Relaxed structures from a DFT study of the reaction O-AlMe2* + H2O2 → O-AlMe(OMe)* + H2O (oxidant's insertion; following O-H* + AlMe3 → O-AlMe2* + CH4; the grafted Al is bonded to one O and one OH of the surface) on α-cristobalite SiO2(101) with 4.9 single silanols per nm²

They can include metastable forms, forms that only their symmetry keeps from distorting, and reference structures, such as a clean host or a free molecule. Many lattices were held, and may come from another functional. Learned potentials proposed many of the starting structures, and made any amorphous part.

A slab (1 Al, 2 C, 21 H, 65 O and 32 Si atoms), relaxed in r2SCAN+rVV10 with the first 40 atoms held:
121
Lattice="12.8567 0 0 -2.0524 12.6918 0 0 0 25" pbc="T T F"
H 7.08 2.814 6
H 3.353 5.987 6
H -0.375 9.16 6
H 8.755 12.333 6
H 1.73 0.184 6.474
H 10.859 3.357 6.474
H 7.132 6.53 6.474
H 3.405 9.703 6.474
O 5.86 1.102 7.332
O 2.133 4.275 7.332
O 11.262 7.448 7.332
O 7.535 10.621 7.332
Si 6.589 2.542 7.355
Si 2.862 5.715 7.355
Si -0.866 8.888 7.355
Si 8.264 12.061 7.355
Si 2.254 0.294 7.843
O 9.266 0.518 7.774
Si 11.383 3.467 7.843
O 5.539 3.691 7.774
Si 7.656 6.64 7.843
O 1.812 6.864 7.774
Si 3.929 9.813 7.843
O 10.942 10.037 7.774
O 0 2.816 7.898
O 9.129 5.989 7.898
O 5.402 9.162 7.898
O 1.675 12.335 7.898
Si 5.232 0.017 8.345
O 2.383 1.84 8.29
Si 1.505 3.19 8.345
O 11.512 5.013 8.29
Si 10.634 6.363 8.345
O 7.785 8.186 8.29
Si 6.907 9.536 8.345
O 4.058 11.358 8.29
O 7.806 2.577 8.414
O 4.078 5.75 8.414
O 0.351 8.923 8.414
O 9.48 12.096 8.414
Si 9.107 1.719 8.855
O 10.407 2.676 8.868
Si 5.379 4.894 8.856
O 6.681 5.85 8.865
Si 1.651 8.064 8.851
O 2.954 9.021 8.866
Si 10.783 11.237 8.855
O -0.776 12.197 8.865
O 5.22 0.677 9.817
O 1.516 3.844 9.817
O 10.645 7.007 9.824
O 6.933 10.191 9.819
O 1.46 7.46 10.336
O 10.606 10.648 10.349
O 8.93 1.14 10.361
O 5.195 4.34 10.364
O 5.445 8.539 11.215
Si 6.249 9.941 11.249
Si 4.518 0.479 11.257
O 0.032 2.223 11.255
Si 0.831 3.634 11.258
O 9.164 5.379 11.258
Si 9.962 6.79 11.264
O 1.679 11.762 11.265
O 3.551 1.717 11.603
O -0.181 4.859 11.562
O 8.954 8.013 11.583
O 5.223 11.154 11.576
Si 9.399 1.378 11.897
Si 5.642 4.569 11.907
Si 1.918 7.73 11.867
Si 11.075 10.89 11.886
O 10.862 0.785 12.201
O 7.11 3.958 12.184
O 3.387 7.118 12.151
O 2.051 9.303 12.161
O -0.323 10.279 12.18
O -1.675 12.467 12.207
O 5.732 0.497 12.346
O 9.475 2.945 12.258
O 5.771 6.141 12.275
Si 12.425 1.156 12.394
O 1.982 3.679 12.388
Si 8.661 4.332 12.397
O 11.114 6.817 12.401
Si 4.929 7.512 12.37
O 7.39 9.981 12.394
Si 1.232 10.681 12.411
Si -0.406 5.963 12.73
Si 8.729 9.129 12.739
Si 4.988 12.324 12.651
O 8.33 0.573 12.837
Si 3.298 2.816 12.785
O 0.856 6.97 12.826
O 9.991 10.133 12.829
O 4.58 3.812 12.855
O 5.167 8.252 13.812
O 1.596 11.267 13.841
O -0.147 1.798 13.86
O 8.919 4.992 13.865
O -0.753 5.227 14.142
O 4.562 11.547 14.091
H 0.78 1.779 14.155
O 2.934 2.13 14.19
H 9.838 4.966 14.173
H 6.066 8.17 14.167
O 8.368 8.411 14.156
H 4.962 10.67 14.229
H -0.288 4.409 14.353
H 8.809 7.58 14.367
H 3.615 1.53 14.637
Al 2.812 11.648 15.006
O 4.736 0.665 15.304
H 6.454 1.837 15.338
C 5.661 1.477 16.006
H 3.4 9.408 16.088
H 5.141 2.347 16.418
C 3.131 10.405 16.458
H 6.126 0.932 16.836
H 2.235 10.273 17.074
H 3.934 10.723 17.133

A slab (1 Al, 2 C, 21 H, 65 O and 32 Si atoms), relaxed in r2SCAN+rVV10 with the first 40 atoms held:
121
Lattice="12.8567 0 0 -2.0524 12.6918 0 0 0 25" pbc="T T F"
H 7.08 2.814 6
H 3.353 5.987 6
H -0.375 9.16 6
H 8.755 12.333 6
H 1.73 0.184 6.474
H 10.859 3.357 6.474
H 7.132 6.53 6.474
H 3.405 9.703 6.474
O 5.86 1.102 7.332
O 2.133 4.275 7.332
O 11.262 7.448 7.332
O 7.535 10.621 7.332
Si 6.589 2.542 7.355
Si 2.862 5.715 7.355
Si -0.866 8.888 7.355
Si 8.264 12.061 7.355
Si 2.254 0.294 7.843
O 9.266 0.518 7.774
Si 11.383 3.467 7.843
O 5.539 3.691 7.774
Si 7.656 6.64 7.843
O 1.812 6.864 7.774
Si 3.929 9.813 7.843
O 10.942 10.037 7.774
O 0 2.816 7.898
O 9.129 5.989 7.898
O 5.402 9.162 7.898
O 1.675 12.335 7.898
Si 5.232 0.017 8.345
O 2.383 1.84 8.29
Si 1.505 3.19 8.345
O 11.512 5.013 8.29
Si 10.634 6.363 8.345
O 7.785 8.186 8.29
Si 6.907 9.536 8.345
O 4.058 11.358 8.29
O 7.806 2.577 8.414
O 4.078 5.75 8.414
O 0.351 8.923 8.414
O 9.48 12.096 8.414
Si 9.107 1.72 8.856
O 10.408 2.676 8.868
Si 5.378 4.894 8.857
O 6.682 5.849 8.866
Si 1.651 8.064 8.85
O 2.954 9.021 8.866
Si 10.783 11.237 8.856
O -0.776 12.197 8.865
O 5.216 0.675 9.818
O 1.516 3.84 9.819
O 10.648 7.005 9.825
O 6.939 10.188 9.82
O 1.459 7.459 10.334
O 8.927 1.149 10.365
O 5.193 4.347 10.367
O 10.604 10.652 10.353
O 9.174 5.358 11.248
O 5.451 8.526 11.205
Si 6.253 9.93 11.247
Si 4.518 0.471 11.258
O 0.043 2.203 11.252
Si 0.833 3.621 11.26
Si 9.965 6.774 11.263
O 1.68 11.752 11.266
O 3.552 1.707 11.61
O -0.187 4.838 11.567
O 8.947 7.988 11.584
O 5.224 11.14 11.571
Si 9.396 1.372 11.903
Si 5.64 4.57 11.911
Si 1.915 7.721 11.867
Si 11.071 10.879 11.893
O 3.387 7.112 12.147
O 10.861 0.782 12.197
O 7.109 3.957 12.181
O 2.046 9.293 12.17
O -0.324 10.272 12.182
O -1.683 12.453 12.233
O 5.737 0.487 12.341
O 9.468 2.935 12.285
O 5.77 6.139 12.292
Si 12.424 1.148 12.398
O 1.982 3.669 12.391
Si 8.659 4.328 12.397
O 11.114 6.803 12.402
Si 4.927 7.511 12.368
O 7.391 9.964 12.396
Si 1.23 10.674 12.415
Si 4.988 12.308 12.648
Si -0.407 5.947 12.732
Si 8.727 9.106 12.739
O 8.331 0.555 12.837
Si 3.3 2.809 12.79
O 0.857 6.952 12.822
O 9.989 10.109 12.827
O 4.58 3.807 12.856
O 5.16 8.27 13.802
O 1.596 11.263 13.844
O -0.155 1.805 13.86
O 8.916 5.014 13.855
O -0.753 5.215 14.146
O 4.561 11.521 14.082
H 0.769 1.779 14.162
O 2.94 2.127 14.198
H 9.833 4.979 14.168
H 6.057 8.187 14.162
O 8.373 8.378 14.154
H 4.938 10.63 14.197
H -0.3 4.387 14.347
H 8.752 7.504 14.308
H 3.625 1.528 14.637
Al 2.819 11.648 15.003
O 4.773 0.673 15.273
H 6.664 1.549 15.34
C 5.73 1.495 15.916
H 5.332 2.51 16.006
H 3.415 9.425 16.135
C 3.119 10.425 16.475
H 5.964 1.126 16.922
H 2.206 10.291 17.066
H 3.894 10.772 17.167
